Calculated properties

1. gaseous La(NH2)(OiPr)2, name: amidodiisopropoxolanthanum: ωB97M-V without VV10//ωB97X-D3(BJ) (remark: not checked against measurements) electronic contribution to the mean static polarizability 21.1 Å^3
2. fluorinated C-type Y2O3(111) with 3.1 bridging F per nm², recoil ejection of O from the surface, T = 0 K, cell area A = 1.94 nm², E_recoil = 12.23 eV, outward and ⊥ surface, O bound to 4 substrate Y atoms, height −1.78 Å relative to the topmost atom, single trajectory: r2SCAN molecular dynamics maximum restoring force on the O atom 4.51 eV/Å, height of the O atom above its initial position when the force peaks 1.88 angstrom, ejection angle from the surface normal as the O clears the surface 23 °, tangential kinetic energy of the oxygen atom as it breaks free of the surface 0.29 eV, kinetic energy of the substrate when O clears the surface 0.85 eV, maximum slab-atom displacement d_max as the O clears the surface 0.32 angstrom
3. GeO2 with an amorphous structure, one Ar atom, at one cell's bottleneck, in a ring of 7 Ge and 7 O atoms, centred 2.36 Å from the nearest atom of the undisturbed glass, closest contact Ar to O 2.77 Å: PBE0-D3(BJ) on r2SCAN+rVV10 geometries (remark: not checked against measurements; a learned potential made the glass) gas permeation barrier, taken as the maximum insertion energy along the easiest path through the glass with respect to the free gas 0.68 eV, Ea for diffusion (highest transition state on the easiest route through the glass vs. the most stable site) 0.89 eV
4. copper (111) (clean starting surface, added oxygen coverage 6.1 nm⁻²), recoil ejection of O from the surface, topmost O, bonded to 3 Cu atoms of the slab, initial velocity along the outward normal, 0.66 nm² supercell, T = 0 K: r2SCAN molecular dynamics (remark: this method missed its lab check on differences between elements' cohesive energies) min. recoil energy required for ejection 4.67 eV, recoil threshold in units of the frozen-atom removal energy 1.04
5. the reaction Hf(CH3O)(MeCp)2(NH)* → Hf(CH3OH)(MeCp)2N* on Hf/N-terminated HfN(100): RPBE//rev-vdW-DF2 activation energy from the adsorbed reactant 1.78 eV
6. an adatom of Au on free-standing monolayer TiS3: r2SCAN+rVV10 (remark: depends on the cell's size; a carrier spreads over the cell; not checked against measurements) binding energy of the free neutral atom to the sheet (positive if bound) 1.78 eV
7. interstitial O at the asymmetric 52.2° grain boundary (3 -4 0)/(2 -11 10) (Σ75) in fcc Ir, site ranked 42 of 132 from the most stable by a learned potential, 0.9 solute atoms per nm²: PBEsol + spin-orbit coupling + Landauer transport (remark: the same calculation in r2SCAN missed its lab check on pure metals' clean boundaries) excess specific resistance relative to the clean boundary 0.052 fΩ m², RA product 0.664 fΩ m², 1 − T̄ for electrons incident from the (3 -4 0) grain (T̄ = mean transmission probability) 56.5 %, 1 − T̄ for electrons incident from the (2 -11 10) grain (T̄ = mean transmission probability) 56.0 %, Landauer conductance per unit cross-sectional area 0.8469 ×10¹⁵ S/m²
8. alpha-Al2O3 (space group R-3c), F on O's site next to F on O's site, charge -1, spin 1/2, about C1 symmetry, nucleus: F with 3 Al at 1.83 to 2.11 Å and 1 F at 2.06 Å, part of the defect, 3.01 Å from the atom with the most spin: HSE06 (remark: this charge is never the stable one; in a test radical the isotropic part was over 25% off the all-electron value) smallest-magnitude ¹⁹F HFC tensor principal component 0.28 MHz, ¹⁹F hyperfine A-tensor eigenvalue with the second-largest absolute value -1.70 MHz, principal value of A(¹⁹F) with the largest magnitude -3.34 MHz, core-polarisation correction to a_iso(¹⁹F) -0.04 MHz
9. wurtzite GaN, In–F defect pair (In_Ga–F_i), charge 0, spin 1/2, about C1 symmetry, nucleus: Ga with 4 N at 1.93 to 1.95 Å, 4.54 Å from the atom with the most spin: DD-PBE0 on HSE06 geometries (remark: this charge is never the stable one; the isotropic part lacks core polarization) ⁶⁹Ga isotropic hyperfine coupling 17.2 MHz, dipolar hyperfine coupling T(⁶⁹Ga) (A∥ = A_iso + 2T) 3.33 MHz
10. third transition state in the aqueous cleavage of the Si-C bond of SiF3-CH2Cl (a cluster model of a low-k film, as made or after a plasma) by OH⁻, 3 further explicit waters, etchant at 1 mol/L, associative path; at this point: Si-C breaks and H transfer: ωB97M-V/SMD//B3LYP-D4 WBI of the Si–C bond to the leaving group 0.25, IAO partial charge of the central Si 1.96 e, charge of the departing C atom in the intrinsic atomic orbital basis -0.70 e
11. amorphous SiO2 with 4.1 F per nm², etch step (*O)SiF3 + *Si-F → *O-*Si + SiF4(g) (SiF4 leaving, with a neighbour's F; once the site has reacted with 2 HF), at the Si that starts bonded to F at 1.56, F at 1.57, F at 1.57 and O at 1.60 Å, whose 1.60 Å bond breaks, 1.45 nm² cell: HSE06-D3(BJ)//r2SCAN+rVV10 with a CCSD(T) cluster correction (remark: not checked against measurements; one patch of a glass that a learned potential made; one site of one small amorphous model; the surface is metastable, as it has a lower form) E(adsorbed products) − E(reactants), before desorption 2.18 eV
12. a-InGaZnO (In:Ga:Zn = 1:4:1), Ga atom (bonded to 5 O at 1.82 to 2.09 Å), defect-free, melt-quenched sample 4: HSE06 on r2SCAN geometries (remark: such values missed their lab check; a learned potential made the glass) ⁷¹Ga quadrupolar coupling constant C_Q 20.2 MHz